According to DD-PBE0 on HSE06 geometries, the point defect Tc_Sn in tetragonal rutile O2Sn (charge +2, spin 1/2, about D2h symmetry, nucleus: Tc with 6 O at 1.89 to 1.93 Å, part of the defect and with the most spin) (remark: transition-metal guests' couplings missed their lab check; the orbital term is left out, and may be large) has an a_iso for technetium-99 of -294 MHz and a technetium-99 anisotropic hyperfine coupling b (A∥ = a + 2b) of -136 MHz.
At the HSE level, the point defect Tc_Si in 4H-CSi (4H polytype, charge 0, spin 1/2, on the quasi-cubic site of Si, about C1 symmetry, nucleus: Tc with 4 C at 1.97 to 2.04 Å, part of the defect and with the most spin) (remark: transition-metal guests' couplings missed their lab check; the orbital term is left out, and may be large) shows an a_iso for technetium-99 of -236 MHz and a technetium-99 anisotropic hyperfine coupling b (A∥ = a + 2b) of 108 MHz.